When Ba2NiB2O6 [C2/m] is calculated with r2SCAN, the electron effective mass is 2.00 electron masses.

We ran r2SCAN on Al<sub>5</sub>NAs<sub>4</sub> [#8] (remark: doubtful) and found that its electron effective mass is 0.18 electron masses.